Q: What does DFT-PBEsol give for the (110) surface of monoclinic MnBeB3 (space group P2/m) (ISPIN = 1)?
A: The electron work function is 5.1 eV.

Task: estimate the DFT-HSE06 result for hexagonal HgGe4Si3O12 (space group P63).
Answer: theoretical smallest valence-to-conduction band separation at the same k-point 4.77 eV and density 3.15 g/cm³